{"formula": "orthorhombic C2H8N6O2", "sg": "Pna21", "xc": "r²SCAN+rVV10", "energy separation between the two highest valence bands [eV]": 0.00}
{"formula": "orthorhombic PbN2S2", "sg": "P212121", "xc": "r²SCAN+rVV10", "energy separation between the two highest valence bands [eV]": 0.00}
{"formula": "cubic AuSr2P", "sg": "Fm-3m", "xc": "r²SCAN+rVV10", "energy separation between the two highest valence bands [eV]": 0.97}
{"formula": "rhombohedral GaCa2NaCl6", "sg": "R3", "xc": "r²SCAN+rVV10", "energy separation between the two highest valence bands [eV]": 1.42}
{"formula": "rhombohedral Na2KSbCl6", "sg": "R3", "xc": "r²SCAN+rVV10", "energy separation between the two highest valence bands [eV]": 1.08}
{"formula": "trigonal HgGeSe", "sg": "P3m1", "xc": "r²SCAN+rVV10", "energy separation between the two highest valence bands [eV]": 1.49}
{"formula": "monoclinic AuRbPSeS2", "sg": "C2/m", "xc": "r²SCAN+rVV10", "energy separation between the two highest valence bands [eV]": 0.12}
{"formula": "monoclinic GaAg2LiF6", "sg": "P21/c", "xc": "r2SCAN", "energy separation between the two highest valence bands [eV]": 0.00}